DFT results

According to DFT-r2SCAN, the Mo4VSi3(321) surface (I4/mcm) has a surface energy γ of 2.6 J/m2.
At the DFT-r2SCAN level, the ordered PbHf0.75Ti0.25O3(021) surface (Pm) shows a surface energy γ of 1.0 J/m2.
According to r2SCAN+rVV10, the (20-1) surface of As2OS2 (P-1) (remark: may be polar) has a surface energy γ of 0.3 J/m2.
According to DFT-r2SCAN, the (001) surface of Ti3Bi (Cmcm) has a surface energy γ of 1.2 J/m2.
According to DFT-r2SCAN, the InPt2Y(21-30) surface (P63/mmc) has a surface energy γ of 1.4 J/m2.
According to r2SCAN+rVV10, the ilmenite-type sodium niobate(10-14) surface has a surface energy γ of 0.7 J/m2.
At the r2SCAN+rVV10 level, the (01-14) surface of Cd2MnTe3 (P3m1) shows a surface energy γ of 0.4 J/m2.
According to r2SCAN+rVV10, the (023) surface of Zr3O3N2 (Cmcm) has a surface energy γ of 1.4 J/m2.
At the DFT-r2SCAN level, the AlFe3Si2(102) surface (P4/mmm) (no spin) shows a surface energy γ of 2.8 J/m2.
At the DFT-PBEsol level, the C14 Ir2Mg(11-22) surface shows a surface energy γ of 2.1 J/m2.
At the r2SCAN+rVV10 level, the (021) surface of Ac3InS6 (Cmc21) shows a surface energy γ of 0.7 J/m2.
According to r2SCAN+rVV10, the LiRbO(001) surface (Pnma) has a surface energy γ of 0.4 J/m2.
According to DFT-r2SCAN, the MoZnN2(0001) surface (P63/mmc) has a surface energy γ of 1.6 J/m2.
According to DFT-r2SCAN, the Nb4ScC4(100) surface (I4/m) has a surface energy γ of 2.4 J/m2.
According to DFT-r2SCAN, the (10-11) surface of SrGe2 (P-3m1) has a surface energy γ of 0.7 J/m2.
According to r2SCAN+rVV10, the Al6NaSb7Te8Cl24(1-10) surface (P1) (remark: perhaps lowered by a distortion) has a surface energy γ of 0.2 J/m2.
At the r2SCAN+rVV10 level, the (100) surface of Al2SiTe (Pna21) shows a surface energy γ of 0.8 J/m2.
At the DFT-r2SCAN level, the TaRbS5(100) surface (P21/c) shows a surface energy γ of 0.1 J/m2.
At the DFT-r2SCAN level, the NiAg2F6(10-2) surface (P21/c) shows a surface energy γ of 0.4 J/m2.
According to r2SCAN+rVV10, the Cs2TeS2(110) surface (Cmc21) has a surface energy γ of 0.3 J/m2.
According to DFT-r2SCAN, the CuRu4Ta3(010) surface (Pmmm) has a surface energy γ of 2.6 J/m2.
At the DFT-r2SCAN level, the Y2Ge5(001) surface (Pmmn) shows a surface energy γ of 1.0 J/m2.
At the DFT-r2SCAN level, the CuMg3Sc4(001) surface (P4/mmm) shows a surface energy γ of 1.0 J/m2.
At the r2SCAN+rVV10 level, the (11-23) surface of As3Se2 (R-3m) (remark: perhaps lowered by a distortion) shows a surface energy γ of 0.3 J/m2.
At the DFT-r2SCAN level, the PuNi3-type Ir3Y(10-10) surface shows a surface energy γ of 2.1 J/m2.
At the DFT-r2SCAN level, the garnet-type La3Lu2Ga3O12(110) surface (remark: perhaps lowered by a distortion) shows a surface energy γ of 1.8 J/m2.
At the DFT-r2SCAN level, the MnCaSb2(101) surface (P4/nmm) shows a surface energy γ of 0.6 J/m2.
At the DFT-r2SCAN level, the (211) surface of ScZr3O (Pm-3m) shows a surface energy γ of 1.7 J/m2.
According to DFT-r2SCAN, the BeGeAsP(010) surface (Cc) has a surface energy γ of 1.0 J/m2.
According to DFT-r2SCAN, the In2La2Ca2N(001) surface (I41/amd) has a surface energy γ of 0.6 J/m2.
According to DFT-r2SCAN, the Ta3SiN2(10-13) surface (P63/mmc) has a surface energy γ of 1.4 J/m2.
According to DFT-r2SCAN, the Ir3NiSi2(201) surface (P-4m2) (no spin) has a surface energy γ of 2.3 J/m2.